DFT results

ωB97M-V//ωB97X-D3(BJ) run on gas-phase ion-pair formation e⁻ + InBr3(SMe2) → InBr2(SMe2)⁺ + Br⁻ + e⁻ (remark: not checked against measurements) finished: thermodynamic threshold (T = 0 K) = 6.79 eV